Hf4SbAs2P (space group P-6m2), (11-20) surface, 9.4 Å film by r2SCAN → work function 4.01 eV
YVGe (space group P4/nmm, no. 129) by MACE-MPA-0 (machine-learned potential) → elastic constant C44 5.49 GPa, Poisson's ratio (Hill average) 0.384
SiSbSe3 (space group R-3, no. 148), 2D sheet, 1L by HSE06+D3 → ionization potential 5.77 eV
YCuBC (1 0 0) surface (space group P4/nmm, no. 129), 7.1 Å thick film by HSE06 → density of states within about 0.2 eV of the Fermi level 0.293 states/eV per atom
Pb7S5Se2 (space group P-1, no. 2), neutral selenium vacancy (V_Se), 28 atoms per supercell by HSE06 → computed widest gap near the Fermi level 0.547 eV, computed gap between filled and empty levels 0.547 eV
SrLaAgTe3 (space group P2_1/m, no. 11) by PBEsol → bulk modulus 38 GPa
BaZn2AlGe (space group C2, no. 5) by SG4 → density of states within about 0.4 eV of the Fermi level 0.319 states/eV per atom
Mg2CuAl (1 1 0) surface (space group P4mm, no. 99), 4.2 Å thick film by PBEsol → work function 3.94 eV
K2TeBr4I2 (space group C2/m, no. 12) by PBEsol → volume 36.1 Å³ per atom
BaCu2Si (1 0 0) surface (space group Pmmn, no. 59), 8.3 Å thick film by HSE06 (remark: doubtful: it includes the strain energy of another functional's geometry) → surface energy 0.84 J/m²
SnPb5S3Te2Se (space group Cm) by PBEsol → onset of strong absorption (10 per μm) 1.088 eV, reflectance at 589 nm 61.05 %, refractive index at 589 nm 5.508, extinction coefficient at 589 nm 3.770, refractive index at 193 nm 1.100, extinction coefficient at 193 nm 1.589
Fe4S2TeSe (space group P4mm) by r²SCAN-L (remark: doubtful: it includes the strain energy of another functional's geometry) → energy of mixing from Fe2SSe and Fe2STe in the P4mm structure -0.571 meV/atom
Sc2AsSe (space group P63/mmc), Bi substituting for Sc, 25% Bi by r2SCAN → lattice constant a 3.830 Å, lattice constant c 14.64 Å, mean distance from the doped site to its 6 nearest neighbours 3.350 Å, change in volume per atom 12.70 %
WMoCr (space group P4/nmm, no. 129) by PBEsol → density of states within about 0.2 eV of the Fermi level 0.638 states/eV per atom, shear modulus (Hill average) 122.3 GPa, Young's modulus (Hill average) 321.6 GPa, elastic constant C11 498.6 GPa, elastic constant C12 171.9 GPa, elastic constant C13 191.4 GPa
LiAlSe2 (space group I-42d, no. 122) by HSE06 → hole mass (harmonic mean over directions) 0.565 m_e
Zr6AgGa (space group Pm-3) by BLYP → computed band gap 0.00 eV